{"compound": "Mg4Ti3VN8", "space_group": "R-3m", "method": "r²SCAN", "E_f [eV/atom]": -1.5}
{"compound": "Cr2CAs", "space_group": "P63/mmc", "method": "r²SCAN", "mass density [g cm⁻³]": 6.64, "cohesion energy [eV/atom]": 4.50, "total DOS at the Fermi energy [per eV per atom]": 0.414}
{"compound": "BiIr2O6", "space_group": "P-31m", "system": "(0001) slab", "method": "r²SCAN", "specific surface energy [J m-2]": 0.6}
{"compound": "NiRuCl6", "space_group": "P-31c", "method": "r2SCAN+U+rVV10", "mass density [g cm⁻³]": 3.49, "decomposition energy (negative if stable) [meV atom⁻¹]": 1}
{"compound": "LaCo2C2", "space_group": "P4/mbm", "method": "r²SCAN", "mass density [g cm⁻³]": 6.24, "cohesion energy [eV/atom]": 5.77, "total DOS at the Fermi energy [per eV per atom]": 0.383}
{"compound": "Si3O6I", "space_group": "R-3m", "method": "HSE06", "calculated E_g (direct) [eV]": 2.93, "calculated band-gap energy (incl. SOC) [eV]": 2.59}
{"compound": "BiVO4", "space_group": "C2/c", "method": "r²SCAN", "E_f [eV/atom]": -2.0}
{"compound": "BaSr3Pt5", "space_group": "Pbcm", "method": "r²SCAN", "decomposition energy (negative if stable) [meV atom⁻¹]": 8, "total DOS at the Fermi energy [per eV per atom]": 0.30}